DFT results

formula	case	method	remark	¹⁷O HFC principal value A$_{ii}$ (lowest in magnitude) [MHz]	¹⁷O HFC principal value A$_{ii}$ (second largest in magnitude) [MHz]	¹⁷O A-tensor eigenvalue of largest magnitude [MHz]	core contribution to the ¹⁷O Fermi contact term [MHz]
monoclinic HfO$_2$	In on the Hf site neighboring Ti on the Hf site, charge 0, spin 1/2, about C1 symmetry, nucleus: O with 1 Ti at 1.89 Å and 2 Hf at 2.15 to 2.19 Å, 2.59 Å from the atom with the most spin	DFT-HSE06	a lower, rearranged state exists	-1.79	-2.49	-40.9	11.1